Calculations on an ordered monolayer of the thiol C11H24S (R-SH → RS* + ½ H2, R = undecyl) on clean NiAl(110) surface (1-molecule cell, 4.33 molecules/nm²) with optB88-vdW on rev-vdW-DF2 geometries (remark: not checked against measurements) yield a SAM formation energy per molecule vs the unfunctionalized surface and gas-phase precursor (negative if exothermic) of -2.35 eV.

Calculations on an ordered monolayer of the alcohol C4H10O (R-OH → RO* + ½ H2, R = butyl) on clean Cu(100) (2-molecule cell, 4.51 molecules/nm²) with BEEF-vdW on rev-vdW-DF2 geometries (remark: not checked against measurements) yield a SAM formation energy per molecule vs the unfunctionalized surface and gas-phase precursor (negative if exothermic) of -0.37 eV and a WF of the uncoated surface of 4.73 eV.

With rev-vdW-DF2, we obtain for an ordered monolayer of the carboxylic acid C5H10O2 (R-COOH → RCOO* + H*, R = butyl, H* on a surface anion) on bare hexagonal La2O3(0001) (4.99 molecules per nm², 2 per cell) (remark: not checked against measurements; includes a rearrangement of the surface) a SAM formation energy per molecule vs the unfunctionalized surface and gas-phase precursor (negative if exothermic) of -2.04 eV and a SAM formation energy per area vs the unfunctionalized surface and gas-phase precursor (favorable when negative) of -10.2 eV/nm².

Calculations on an ordered monolayer of the phosphonic acid C6H2F5O3P (R-PO(OH)2 → RPO3H* + ½ H2, R = pentafluorophenyl) on clean Pt(111) (2-molecule cell, 3.75 molecules/nm²) with rev-vdW-DF2 (remark: not checked against measurements; includes a rearrangement of the surface) yield a SAM formation energy per molecule vs the unfunctionalized surface and gas-phase precursor (negative if exothermic) of -1.19 eV and a SAM formation energy per area vs the unfunctionalized surface and gas-phase precursor (favorable when negative) of -4.5 eV/nm².